DFT results

DFT-r2SCAN predicts that the recoil ejection of Cl from the surface of initially clean Al(110) surface with Cl at a coverage of 6.7 × 10¹⁴ cm⁻² (topmost Cl, bonded to 1 surface Al atom, initial velocity along the outward normal, 0.90 nm² supercell, T = 0 K) has a r(Cl–Al) of the bond to the substrate prior to the kick of 2.15 Å, a pre-kick Bader charge of the kicked Cl of -0.81 e and a pre-recoil average Bader net charge of the aluminum atoms bonded to it of 0.77 e. HSE06 on r2SCAN geometries predicts that interstitial Au in amorphous HfSiO4 (defect charge -1, EF at mid-gap, mean over cells (lowest-energy site in each)) (remark: not checked against measurements; a learned potential made the glass) has a solution energy relative to a free Au atom of -0.25 eV. rev-vdW-DF2 gives the band of the O-H stretch of OH bonded to La and Si (one mode per cell) at the reacting site before the step La-O-H* + HfCl4 → La-O-HfCl3* + HCl (earlier: LaCp3 binds at O-H and loses Cp as CpH, then H2O replaces the grafted group's Cp with OH, releasing CpH (twice)) on α-cristobalite SiO2(101) with 4.9 single silanols per nm² (1.6 nm² cell) (remark: not checked against measurements; other bonds also changed, which the equation doesn't show) an IR intensity per cell from the dynamic dipole normal to the surface of 7.3 km/mol. HSE06 on r2SCAN geometries gives an O atom (bonded to 3 In and 1 Zn; 3.06 Å from the defect) at an O vacancy (charge 0; the missing O was bonded to 2 In and 2 Zn; nearest metals Zn at 1.8 Å, In at 1.9 Å, Zn at 2.1 Å, In at 2.4 Å and Ga at 3.4 Å) in amorphous In-Ga-Zn-O (In:Ga:Zn = 4:2:3) (remark: such values missed their lab check; a learned potential made the glass) a NQCC C_Q for ¹⁷O of 4.95 MHz. harmonic transition-state theory on rev-vdW-DF2 predicts that the Langmuir–Hinshelwood step H2O* + Cl* → HCl* + OH* on the (110) surface of Mo precovered with 5.3 Cl per nm² (supercell area of 1.12 nm²) (remark: this method missed its lab check on clean surfaces' barriers; the layer rearranges into a higher form than its reference, and a lower one may exist; the saddle has no imaginary mode on a rigid slab) has a base-10 logarithm of the per-site forward rate constant in s⁻¹ at 200 °C and unit coverages of 2.9, a base-10 logarithm of the per-site forward rate constant in s⁻¹ at 300 °C and unit coverages of 4.6 and a base-10 logarithm of the per-site forward rate constant in s⁻¹ at 400 °C and unit coverages of 5.9. RPBE on r2SCAN geometries predicts that the recoil ejection of SiCl from the surface of amorphous Si3N4 bearing NH2 and NH, reconstructed and then loaded with 0.9 HCl per square nanometre (entire SiCl fragment knocked perpendicularly away from the surface, initially held by 3 Si–N bonds with its Si atom 2.31 Å lower than the highest atom, lateral cell area 1.16 nm², 0 K) (remark: not checked against measurements; a learned potential made the glass) has a neutral SiCl removal energy at frozen geometry of 10.96 eV. ωB97M-V/C-PCM//B3LYP-D4 gives the aqueous cleavage of the Si-O bond of Si(CH3)2-O in the ring Si(CH3)2O(SiH2O) (a cluster model of a low-k organosilicate) by HF with H3O⁺ (3 further explicit waters, etchant at 1 mol/L, its parts already together, an alternative to the lowest path found, direct path with no adduct) (remark: this method missed its lab check) an activation free energy at 25 °C (largest rise from the reactants or any earlier minimum) of 41.5 kJ mol⁻¹. DD-PBE0 on r2SCAN+rVV10 geometries predicts that a SrTiO3-based perovskite alloy with 1 Na on the Sr sublattice and 1 Ta on the Ti sublattice per 8 formula units (one quasirandom arrangement, vanishing stress tensor, sp. gr. Cm) (remark: not checked against measurements) has a calculated band gap Eg of 3.55 eV.